HSE06 gives the N$_{O}$–N$_{O}$ center in m-hafnium oxide (charge -1, spin 1/2, on the O site with 4 Hf at a mean 2.20 Å and the O site with 4 Hf at a mean 2.20 Å, about Ci symmetry, nucleus: Hf with 6 O at 2.06 to 2.27 Å and 1 N at 2.23 Å, 2.23 Å from the atom with the most spin, mean of 2 alike) (remark: this charge is never the stable one; the isotropic part lacks core polarization) a ¹⁷⁷Hf A-tensor eigenvalue of smallest magnitude of 16.2 MHz, an intermediate-magnitude principal value of the ¹⁷⁷Hf hyperfine tensor of 16.3 MHz and a ¹⁷⁷Hf principal hyperfine coupling constant (largest in magnitude) of 26.4 MHz.